Calculated properties

trigonal WTaS<sub>3</sub>Se [#156], neutral missing sulfur atom (V<sub>S</sub>) (site 2 of 6), supercell size: 36 atoms / r2SCAN+D3(BJ)-ATM+SOC / DOS near E<sub>F</sub> (about ±0.4 eV) 0.357 states/eV per atom
monoclinic PtMo<sub>3</sub>Te<sub>5</sub>Se<sub>3</sub> [#6] / DFT-PBE / DOS near E<sub>F</sub> (about ±0.4 eV) 0.336 states/eV per atom
monoclinic Fe<sub>6</sub>Co<sub>4</sub>NiPt [#12] / PW91 / DOS near E<sub>F</sub> (about ±0.4 eV) 0.911 states/eV per atom / degree of spin polarisation around E<sub>F</sub> -68.05 % / largest on-site spin moment 2.865 μB
monoclinic AgCu<sub>4</sub>Al<sub>5</sub> [#8], neutral antisite silver on the copper sublattice (Ag<sub>Cu</sub>) (next to 2 Ag, 7 Al and 3 Cu), supercell size: 30 atoms / DFT (r2SCAN) / DOS near E<sub>F</sub> (about ±0.4 eV) 0.189 states/eV per atom